Simulation summary

Task: estimate the HISS+SOC result for the (110) surface of Ta4NbW (space group P4/mmm) (4.6 Å film).
Answer: calculated electronic band gap 0.00 eV

Q: What does HSE06 hybrid DFT give for the In1 La1 Mg1 Zn1(110) surface (space group No. 216) (7.7 Å film)?
A: The calculated electronic band gap is 0.00 eV.

Q: What does HSE03 give for Ba1 La2 Mg1 Sr8 (space group No. 44)?
A: The calculated electronic band gap is 0.00 eV.

Q: What does HSEsol give for the (100) surface of InAl4As3Sb2 (space group C2) (9.4 Å film)?
A: The calculated electronic band gap is 1.29 eV.

Task: estimate the DFT (PBEsol) result for C1 Sc5 (space group No. 166).
Answer: calculated electronic band gap 0.00 eV

Q: What does r2SCAN meta-GGA give for the rock-salt InAs(110) surface (space group No. 225) (8.0 Å film)?
A: The calculated electronic band gap is 0.00 eV.
As measured, bulk InAs (F-43m) has a band gap of 0.35 eV (298 K).

Q: What does HSE06 hybrid DFT give for Ir1 La1 Zn1 (space group No. 189)?
A: The calculated electronic band gap is 0.00 eV.

Q: What does HSE06+D3(BJ) give for a two-dimensional structure of Hf1 S4 Sb1 (space group No. 12) (1 layer)?
A: The calculated electronic band gap is 0.00 eV.